DFT results

When beryllium and tin co-doped GaN, rocksalt phase, at 4.17% and 4.17% of the cation sites, respectively (σ = 0, single SQS configuration, Ga44Be2Sn2N48) is calculated with r2SCAN+rVV10, the volume per cation site is 18.88 Å³.
When a Ga atom (bonded to 5 O; 3.45 Å from the defect) at an O vacancy (charge +2; the missing O was bonded to 2 In and 1 Ga; nearest metals In at 2.0 Å, In at 2.1 Å, Ga at 2.4 Å, In at 2.9 Å and Ga at 3.4 Å) in amorphous indium gallium oxide with an atomic In:Ga ratio of 2:1 is calculated with r²SCAN (remark: such values missed their lab check; a learned potential made the glass; includes a lasting rearrangement of the glass), the quadrupole coupling C_Q of ⁷¹Ga is -9.6 MHz and the field-gradient asymmetry η is 0.63.
We ran r²SCAN on Te on Cd's site in zinc-blende CdTe (F-43m) (charge +2, atom: Te with 4 Te at 2.95 to 2.98 Å, part of the defect) and found that its Bader charge of Te (ground state) is 0.39 e.
We ran RPBE on r2SCAN geometries on Pt on Al's site in AuAl2 (Fm-3m) (remark: not checked against measurements) and found that its solution energy (against bulk Pt and bulk Al) is 0.31 eV.
We ran ωB97M-V/SMD//B3LYP-D4 on the first intermediate in the aqueous cleavage of the Si-Si bond of SiH3-SiH3 (a cluster model of silicon) by F⁻ (4 further explicit waters, etchant at 1 mol/L, associative path; at this point: adduct) and found that its Si-Si Wiberg bond order (bond to the leaving group) is 0.98, its intrinsic atomic orbital charge on the central Si is 0.56 e, its intrinsic atomic orbital charge on the leaving Si is 0.33 e and its Si-F Wiberg bond order (new bond) is 0.27.
When Li on Mg's site next to Na on Mg's site in MgO (Fm-3m) (charge -1, spin 1/2, about Cs symmetry, nucleus: Mg with 6 O at 2.03 to 2.12 Å, 2.11 Å from the atom with the most spin) is calculated with PBEsol on HSE06 geometries (remark: HSE06, which gave the structure, may spread the hole too far; the isotropic part lacks core polarization), the isotropic ²⁵Mg hyperfine coupling a is 2.44 MHz and the axial ²⁵Mg hyperfine coupling b (A∥ = a + 2b) is -0.39 MHz.
When substitutional W in C (Fd-3m, #227) (overall spin moment 1 μB when the defect charge is +1, 2 μB when it is 0) is calculated with HSE06 (remark: such values missed their lab check), the emission width at 0 K (electron capture at charge +1) is 0.20 eV and the emission width at 0 K (hole capture at charge 0) is 0.16 eV.
We ran PBEsol on r2SCAN geometries on interstitially incorporated Ir in H-containing amorphous SiOCN (11% H) (Fermi level at the middle of the band gap) (remark: not checked against measurements; the glass is a bond-switching model) and found that its most stable charge state is 0.00 e.